According to r²SCAN ΔSCF on r²SCAN+rVV10 geometries, a surface W atom (bonded to H and 10 W, and to C of the adsorbate; level with the adsorbate-free surface's top heavy atom; one of 2 alike) beside reacted SiMe2(NMe2)2 (split into C5H15N2Si (on W) and CH3 (on W)) on pristine tungsten (110) substrate (surface coverage 0.88 nm⁻²) (remark: its lab check passed, but had no case like this; other products may be lower) has a core-level W 4f7/2 binding energy (from the Fermi level, calibrated to one measured line) of 31.21 eV, a core-level W 4f7/2 binding-energy shift (relative to the substrate's own line) of -0.18 eV, an initial-state part of the W 4f7/2 shift (relative to the substrate's own line) of -0.02 eV and a final-state (screening) part of the W 4f7/2 shift (relative to the substrate's own line) of -0.16 eV.